Computed values

Q: What does r2SCAN+rVV10 give for CrSb2F12 (space group P-1)?
A: The formation energy is -2.57 eV per atom.